Compound & Space group & System & Theory & Remark & Result \\
\hline
amorphous In-Ga-Zn oxide (In:Ga:Zn = 2:1:2) & - & In atom (with a share of the trapped electrons; neighbours O at 2.17, 2.17, 2.37, 2.47 and 2.56 Å; nearest metal In at 2.79 Å; 3.9 Å from the defect) at an O vacancy holding one H (charge -1; as H on metal; the missing O was bonded to 1 In, 1 Ga and 1 Zn; nearest metals Ga at 1.9 Å, Zn at 1.9 Å, In at 2.2 Å, In at 3.5 Å and Ga at 3.5 Å) & HSE06 ΔSCF on r2SCAN geometries & not checked against measurements; a learned potential made the glass; it may ionize in a larger cell; metals trap two of the electrons, and in HSE06 such forms are almost never as stable as charge +1; without the cell's charged background, about 0.2 eV higher per unit of positive charge & ΔE_B(In 3d) with respect to the pristine-film In average -0.85 eV \\
amorphous InGaZnO4 (cooled at 3 K/ps) & - & In atom (neighbours O at 2.17, 2.17, 2.19, 2.24, 2.28 and 2.31 Å; nearest metal Ga at 3.14 Å; 3.12 Å from the defect) at interstitial H (charge +1; as a hydroxyl; nearest metals Ga at 2.3 Å, In at 2.5 Å, In at 2.8 Å, In at 3.1 Å and Zn at 3.2 Å) & HSE06 ΔSCF on r2SCAN geometries & not checked against measurements; a learned potential made the glass; without the cell's charged background, about 0.2 eV higher per unit of positive charge & ΔE_B(In 3d) with respect to the pristine-film In average 0.27 eV \\
In-Ga-Zn oxide (amorphous, 5:1:3 metal atomic ratio) & - & In atom (neighbours O at 2.05, 2.13, 2.22 and 2.30 Å; H at 1.89 Å; nearest metal Ga at 2.95 Å; 1.89 Å from the defect) at an O vacancy holding one H (charge +1; as H on metal; the missing O was bonded to 2 In and 1 Zn; nearest metals In at 2.1 Å, In at 2.1 Å, Zn at 2.2 Å, In at 3.2 Å and Zn at 3.2 Å) & r2SCAN ΔSCF & not checked against measurements; a learned potential made the glass; without the cell's charged background, about 0.2 eV higher per unit of positive charge & ΔE_B(In 3d) with respect to the pristine-film In average 0.80 eV \\
amorphous In-Ga-O with In:Ga = 3:1 & - & metal with a share of the trapped electrons at interstitial H (charge -1; with two electrons trapped on metals) & HSE06 ΔSCF on r2SCAN geometries & not checked against measurements; a learned potential made the glass; without the cell's charged background, about 0.2 eV higher per unit of positive charge; most sites may ionize in a larger cell; some sites aren't minima in HSE06; some sites include a lasting rearrangement of the glass; most sites are probably less stable than at charge +1 & average In 3d binding energy shift for 25 sites occupied by In, with respect to the In average in the defect-free film -0.55 eV; In 3d binding energy minus its mean value in the defect-free film (minimum over 25 In sites) -1.05 eV; In 3d core-level shift (CLS) from the mean In 3d BE of the defect-free film, maximum across the 25 sites that are In -0.10 eV; avg. ΔBE(In 3d) (5 sites bonded to 3 O, vs. mean In BE of the defect-free film) -0.50 eV; avg. ΔBE(In 3d) (13 sites bonded to 4 O, vs. mean In BE of the defect-free film) -0.50 eV; avg. ΔBE(In 3d) (7 sites bonded to 5 O, vs. mean In BE of the defect-free film) -0.67 eV \\
amorphous In-Ga-O with In:Ga = 1:1 & - & In atom (neighbours O at 2.08, 2.18, 2.20, 2.31 and 2.34 Å; H at 1.81 Å; nearest metal Ga at 3.10 Å; 1.81 Å from the defect) at an O vacancy holding one H (charge +1; as H on metal; the missing O was bonded to 3 In; nearest metals In at 2.0 Å, In at 2.2 Å, In at 2.5 Å, Ga at 3.4 Å and In at 3.4 Å) & LAK ΔSCF on r2SCAN geometries & not checked against measurements; a learned potential made the glass; without the cell's charged background, about 0.2 eV higher per unit of positive charge & ΔE_B(In 3d) with respect to the pristine-film In average 0.33 eV \\
In-Ga-Zn oxide (amorphous, 3:2:1 metal atomic ratio) & - & In atom (with a share of the trapped electrons; neighbours O at 2.09, 2.12, 2.15 and 2.50 Å; nearest metal In at 2.92 Å; 3.59 Å from the defect) at interstitial H (charge -1; as a hydroxyl; nearest metals Ga at 2.4 Å, In at 2.8 Å, In at 2.9 Å, In at 3.1 Å and Ga at 3.1 Å) & LAK ΔSCF on r2SCAN geometries & not checked against measurements; a learned potential made the glass; metals trap two of the electrons, and in HSE06 such forms are almost never as stable as charge +1; includes a lasting rearrangement of the glass; without the cell's charged background, about 0.2 eV higher per unit of positive charge & ΔE_B(In 3d) with respect to the pristine-film In average -0.82 eV \\
bixbyite In2O3 & Ia-3 & Sc on In's site, charge 0, on the In site with 6 O at 2.13 to 2.23 Å, atom: In with 6 O at 2.13 to 2.24 Å, 3.4 Å from the defect & HSE06 ΔSCF on r2SCAN geometries & such values missed their lab check, which had only other elements & In 3d XPS chemical shift vs. the equivalent site in the defect-free crystal -0.02 eV; In 3d core-level shift with respect to the site-averaged pristine bulk value -0.01 eV \\
amorphous In-Ga-Zn oxide (In:Ga:Zn = 3:1:2) & - & In atom (with a share of the trapped electrons; neighbours O at 2.06, 2.15 and 2.16 Å; nearest metal In at 2.87 Å; 1.28 Å from the defect) at an O vacancy holding one H (charge -1; as H on metal; the missing O was bonded to 2 In and 2 Zn; nearest metals In at 1.3 Å, In at 1.7 Å, In at 2.8 Å, Zn at 3.8 Å and Ga at 3.8 Å) & r2SCAN ΔSCF & not checked against measurements; a learned potential made the glass; metals trap two of the electrons, and in HSE06 such forms are almost never as stable as charge +1; without the cell's charged background, about 0.2 eV higher per unit of positive charge & ΔE_B(In 3d) with respect to the pristine-film In average -0.51 eV \\
In-Ga-Zn oxide (amorphous, 10:1:1 metal atomic ratio) & - & In atom (with a share of the trapped electrons; neighbours O at 2.16, 2.23, 2.33 and 2.55 Å; nearest metal In at 3.20 Å; 3.32 Å from the defect) at interstitial H (charge -1; as a hydroxyl; nearest metals In at 2.5 Å, In at 2.8 Å, In at 2.8 Å, Ga at 2.8 Å and Zn at 2.9 Å) & r2SCAN ΔSCF & not checked against measurements; a learned potential made the glass; it may ionize in a larger cell; metals trap two of the electrons, and in HSE06 such forms are almost never as stable as charge +1; includes a lasting rearrangement of the glass; without the cell's charged background, about 0.2 eV higher per unit of positive charge & ΔE_B(In 3d) with respect to the pristine-film In average -0.66 eV \\
In-Ga-Zn oxide (amorphous, 3:1:1 metal atomic ratio) & - & nearest metal to an H on metal at interstitial H (charge -1) & LAK ΔSCF on r2SCAN geometries & not checked against measurements; a learned potential made the glass; without the cell's charged background, about 0.2 eV higher per unit of positive charge; most sites include a lasting rearrangement of the glass; most sites probably have a lower form & average In 3d binding energy shift for 10 sites occupied by In, with respect to the In average in the defect-free film -0.16 eV; In 3d binding energy minus its mean value in the defect-free film (minimum over 10 In sites) -0.50 eV; In 3d core-level shift (CLS) from the mean In 3d BE of the defect-free film, maximum across the 10 sites that are In 0.13 eV; average In 3d BE shift for the 3 sites with 4 O and 1 H nearest neighbors (vs. the In mean in the defect-free film) -0.01 eV; average In 3d BE shift for the 7 sites with 5 O and 1 H nearest neighbors (vs. the In mean in the defect-free film) -0.22 eV \\
amorphous In-Ga-Zn oxide (In:Ga:Zn = 4:2:3) & - & In atom (neighbours O at 2.10, 2.11, 2.13, 2.15 and 2.26 Å; nearest metal Ga at 3.10 Å; 2.26 Å from the defect) at an O vacancy (charge +2; the missing O was bonded to 4 In; nearest metals In at 2.3 Å, In at 2.3 Å, In at 2.6 Å, In at 2.6 Å and In at 3.3 Å) & LAK ΔSCF on r2SCAN geometries & not checked against measurements; a learned potential made the glass; without the cell's charged background, about 0.2 eV higher per unit of positive charge & ΔE_B(In 3d) with respect to the pristine-film In average 0.40 eV \\
amorphous In-Ga-Zn oxide (In:Ga:Zn = 5:1:6) & - & In atom (neighbours O at 2.04, 2.06, 2.06 and 2.06 Å; nearest metal Zn at 3.08 Å; 2.31 Å from the defect) at an O vacancy (charge +2; the missing O was bonded to 2 In and 2 Zn; nearest metals In at 2.2 Å, Zn at 2.2 Å, Zn at 2.2 Å, In at 2.3 Å and Zn at 3.6 Å) & r2SCAN ΔSCF & not checked against measurements; a learned potential made the glass; includes a lasting rearrangement of the glass; without the cell's charged background, about 0.2 eV higher per unit of positive charge & ΔE_B(In 3d) with respect to the pristine-film In average 0.02 eV \\
amorphous In-Zn-O with In:Zn = 5:1 & - & In atom (neighbours O at 2.03, 2.09, 2.10, 2.13 and 2.32 Å; nearest metal In at 3.10 Å; 2.57 Å from the defect) at interstitial H (charge +1; as a hydroxyl; nearest metals In at 2.6 Å, In at 2.7 Å, In at 2.9 Å, In at 3.0 Å and In at 3.2 Å) & HSE06 ΔSCF on r2SCAN geometries & not checked against measurements; a learned potential made the glass; without the cell's charged background, about 0.2 eV higher per unit of positive charge & ΔE_B(In 3d) with respect to the pristine-film In average 0.25 eV \\
amorphous In-Ga-Zn oxide (In:Ga:Zn = 2:1:1) & - & In atom (with a share of the trapped electrons; neighbours O at 2.03, 2.10 and 2.16 Å; nearest metal Zn at 2.67 Å; 1.83 Å from the defect) at an O vacancy (charge 0; the missing O was bonded to 3 In and 1 Zn; nearest metals Zn at 1.7 Å, In at 1.8 Å, In at 2.2 Å, In at 2.6 Å and Zn at 3.5 Å) & LAK ΔSCF on r2SCAN geometries & not checked against measurements; a learned potential made the glass & ΔE_B(In 3d) with respect to the pristine-film In average -0.37 eV \\
In-Ga-Zn oxide (amorphous, 1:2:1 metal atomic ratio) & - & In atom (with a share of the trapped electrons; neighbours O at 2.15, 2.15 and 2.15 Å; nearest metal Ga at 2.67 Å; 2.5 Å from the defect) at interstitial H (charge -1; as a hydroxyl; nearest metals Ga at 2.4 Å, In at 2.5 Å, Ga at 3.0 Å, In at 3.3 Å and Ga at 3.3 Å) & LAK ΔSCF on r2SCAN geometries & not checked against measurements; a learned potential made the glass; metals trap two of the electrons, and in HSE06 such forms are almost never as stable as charge +1; includes a lasting rearrangement of the glass; without the cell's charged background, about 0.2 eV higher per unit of positive charge & ΔE_B(In 3d) with respect to the pristine-film In average -0.06 eV \\
In-Ga-Zn oxide (amorphous, 1:3:2 metal atomic ratio) & - & In atom (neighbours O at 1.96, 2.08, 2.10 and 2.14 Å; nearest metal Ga at 3.14 Å; 2.45 Å from the defect) at an O vacancy (charge +2; the missing O was bonded to 1 In, 1 Ga and 2 Zn; nearest metals In at 2.4 Å, Zn at 2.5 Å, Zn at 2.8 Å, Ga at 3.0 Å and Ga at 3.3 Å) & LAK ΔSCF on r2SCAN geometries & not checked against measurements; a learned potential made the glass; without the cell's charged background, about 0.2 eV higher per unit of positive charge & ΔE_B(In 3d) with respect to the pristine-film In average 0.22 eV \\